First-principles data

[r²SCAN] ZnReTi2 (P4/mmm): Ti 3d PDOS at EF (states/eV/Ti atom) = 0.86, Re 5d PDOS at EF (states/eV/Re atom) = 0.19, Zn 3d PDOS at EF (states/eV/Zn atom) = 0.021
[r²SCAN] AuRu5Sc6 (Immm): real permittivity ε′ at 633 nm = 0.65, imaginary permittivity ε″ at 633 nm = 14
[r²SCAN] Fr2PbN2O6Cl2 (I41/amd): principal EFG component Vzz at the Fr site = -20.8 ×10²¹ V/m², ηQ(Fr) = 0.39, principal EFG component Vzz at the Pb site = 11.1 ×10²¹ V/m², ηQ(Pb) = 0.00, principal EFG component Vzz at the N site = 0.27 ×10²¹ V/m², ηQ(N) = 0.19
[r²SCAN] GaZnSrGe2 (I-4m2): formation energy = -0.35 eV per atom
[r²SCAN] InAu5 (Cmmm): ρ × λ (worst axis) = 11.3 ×10⁻¹⁶ Ω m²
[r²SCAN] PaSnN (P4/nmm): 6d orbital population per Pa atom (occupied states) = 2.2, occupied Pa 6d band center relative to the Fermi level = -4.08 eV, 5f orbital population per Pa atom (occupied states) = 1.6, occupied Pa 5f band center relative to the Fermi level = -2.11 eV, 5s orbital population per Sn atom (occupied states) = 1.4, occupied Sn 5s band center relative to the Fermi level = -7.04 eV
[r²SCAN] InCa2Si2 (P4/mbm): R(450 nm) = 48 %, R(550 nm) = 47 %, R(633 nm) = 43 %, R(650 nm) = 45 %
[r²SCAN+rVV10] C10H8Cl2N2O2 (Cc): effective electron mass at 16° to the [10−1] direction = 1.8 m_0, conduction-band effective mass along b = 4.5 m_0, effective electron mass at 16° to the [101] direction = 5.2 m_0